Q: What does r²SCAN give for oxygen-vacancy–hydrogen complex near the interface of an amorphous HfO2 film on amorphous InGa3Zn2O8 (2.0 Å into the amorphous HfO2 from interface 1) (remark: one site in one model; includes a wider rearrangement of the stack; a lower structure may be missing; the passivant doesn't stay bonded at the defect; binding against interstitial H probably comes from the glass's unlike sites, not an attraction; not checked against measurements)?
A: The binding energy of H relative to interstitial H at 3.8 Å into the amorphous HfO2, positive for bound, E_F at the a-InGa3Zn2O8 midgap is 0.54 eV.